Calculated properties

[r2SCAN+rVV10] glassy Si0.81Al0.19O0.762N0.762 (remark: a learned potential made the glass): harmonic specific heat at 500 K = 0.970 kJ/(kg K), harmonic specific heat at 600 K = 1.04 kJ/(kg K)